DFT results

| Crystal | Space group | System | Method | Remark | Result |
|---|---|---|---|---|---|
| PdNi2Ga intermetallic | P4/mmm | ε_biax = +0.8% in the (110) plane | AM05 | - | magnetization M 0.18 Bohr magnetons per atom |
| Al5P2AsBi2 | I-4m2 | - | HISS | - | calculated minimum vertical band gap 1.191 eV; hole effective mass (harmonic mean over directions) 0.355 m_e; polycrystalline shear modulus in the Voigt-Reuss-Hill approximation 40.76 GPa; E_VRH 102.7 GPa; C11 136.1 GPa; C12 27.60 GPa |
| Al2SrS2Se2 | Cccm | - | CAM-B3LYP | - | calculated band gap 7.41 eV |
| LuCuO2 | P63/mmc | - | DFT (PBEsol) | - | mass per unit volume 7.806 g/cm3; nearest-neighbor distance averaged over all atoms 1.915 Å; lattice parameter a 3.422 Å; unit-cell parameter c 11.35 Å; ⟨d⟩ from the Lu site to its 6 NNs 2.226 Å |
| IrCd2 intermetallic | Fm-3m | - | r2SCAN+rVV10 | - | formation enthalpy 0.30 eV/atom |
| SnGe5P6 | Cm | - | r2SCAN+D3(BJ) | - | volume 22.5 Å3/atom |
| NbRhCo4 intermetallic | F-43m | - | DFT (PBEsol) | - | lattice parameter a 6.596 Å; mass per unit volume 9.989 g/cm3; nearest-neighbor distance averaged over all atoms 2.460 Å |
| CaMgScIn | F-43m | - | PET-OMAD-S (machine-learned potential) | without LO-TO splitting | highest Γ-point phonon frequency 225 cm^-1 |
| NbN | Fm-3m | - | PBEsol+DMFT | - | largest paramagnetic-state d-shell local moment at long times 0.114 μB; largest instantaneous d-electron local moment 1.592 μB; quasiparticle mass enhancement 1/Z 1.114 |
| Fr2MoAuI6 | Fm-3m | - | PBEsol+SOC | - | magnetization M 0.30 Bohr magnetons per atom |
| platinum telluride (PtTe5) | P2/m | +3.38% shear, axes [010] and [100] | r2SCAN meta-GGA | without LO-TO splitting | highest Γ-point phonon frequency 161 cm^-1 |
| pyrite-type magnesium ditelluride | Pa-3 | - | r2SCAN meta-GGA | - | polycrystalline shear modulus in the Voigt-Reuss-Hill approximation 25.42 GPa; E_VRH 63.39 GPa; C11 72.84 GPa; C12 26.11 GPa; C44 26.90 GPa; frequency of the highest optical mode at Γ in the computed cell 216.0 cm^-1 |
| iridium indium aluminum boride (Ir4In4AlB) | C2/m | - | r2SCAN meta-GGA | - | formation enthalpy -0.40 eV/atom |
| ordered In0.5Ga0.5As0.5P0.5 | P-4m2 | +1.5% [001] uniaxial strain, lateral dimensions fixed | GFN1-xTB (tight binding) | - | strain energy E_s 1.549 meV atom⁻¹; uniaxial stress (+ tensile, − compressive) 1.342 GPa |
| Nb4Li3 intermetallic | P6/mmm | - | MACE-MPA-0 (machine-learned potential) | doubtful: the cell is unstable against strain in DFT | C44 28.99 GPa; ν (Hill average) 0.341; v_L (polycrystal) 4.576 km/s; transverse sound velocity v_t of the polycrystalline aggregate 2.245 km/s; Debye temperature Θ_D from the average sound velocity 297.1 K |
| ordered In0.5Ga0.5SeI | Cm | ε_biax = -0.75% in the (010) plane | PET-OMat-S+D3(BJ) (machine-learned potential) | - | volume 32.1 Å3/atom |